Q: What does r²SCAN+D3(BJ)-ATM give for the (010) surface of Cu2GeSe3 (space group Cmc21) (10.1 Å film)?
A: The ionization potential is 4.9 eV.

Task: estimate the DFT-r2SCAN result for a (11-20)-oriented HfZnN2 surface (space group #166) (5.0 Å thick film).
Answer: ionization potential 4.1 eV

Q: What does DFT-HSE06 give for a (010)-oriented Al2In3NP4 surface (space group #8) (3.9 Å thick film)?
A: The ionization potential is 6.2 eV.

Q: What does DFT-r2SCAN give for a (010)-oriented anticotunnite lithia surface (9.3 Å thick film)?
A: The ionization potential is 4.0 eV.

Task: estimate the DFT-PBEsol result for a (010) slab of tellurium(IV) oxide (TeO2) (space group #43) (10.6 Å thick film).
Answer: ionization potential 6.0 eV

Q: What does DFT-r2SCAN give for a (010)-oriented ordered InAs0.4Sb0.6 surface (space group #44) (11.2 Å thick film)?
A: The ionization potential is 4.9 eV.

Q: What does DFT-PBEsol give for the neutral oxygen vacancy (VO) in a sheet of Pb2CaO2Cl2 (supercell of 35 atoms)?
A: The ionization potential is 4.6 eV.

Task: estimate the DFT-r2SCAN result for the (001) surface of CaZnO2 (space group Pnma) (16.0 Å film).
Answer: ionization potential 6.2 eV